{"compound": "Hf4 N4 Ti1(3 1 0) surface", "space_group": "I4/m, No. 87", "method": "r2SCAN meta-GGA", "workfunction [eV]": 2.7}
{"compound": "Mo1 O6 V3", "space_group": "R3, No. 146", "method": "r2SCAN meta-GGA", "volume per atom [Å³ per atom]": 10}
{"compound": "Pd1 Zn1 Zr6", "space_group": "Pm3̄, No. 200", "method": "isotropic Eliashberg theory in PBEsol", "isotropic Eliashberg T_c [K]": 7.5}
{"compound": "MgV2TeO7", "space_group": "P-1", "method": "r2SCAN with the gap of HSE06, with independent particles", "film extinction coefficient at 365 nm": 0.13, "n (film, λ = 365 nm)": 2.19}